Simulation summary

compound & space group & theory & result \\
\hline
cubic CoFeRh$_4$S$_8$ & F$\bar{4}$3m, #216 & r²SCAN & Co local moment -2.14 Bohr magnetons; Fe local moment 3.08 Bohr magnetons \\
trigonal K$_3$CdCr$_2$Cl$_9$ & P$\bar{3}$m1, #164 & r2SCAN+U+rVV10 & E$_f$ -1.69 eV atom⁻¹ \\
cubic Ba$_2$ThTcO$_6$ & Fm$\bar{3}$m, #225 & r²SCAN & Weiss temperature θ$_W$ -218 K \\
CaThBr6 & Pmma & r2SCAN+rVV10 & electron effective mass along [100] 8.7 m0; electron effective mass along the c axis 17 m0; electron effective mass along b 46 m0 \\